- SrGaSnH (#156), on the lattice of SrGaGeH: DFT-PBEsol mean distance from the Sn site to its 3 nearest neighbours 2.543 Å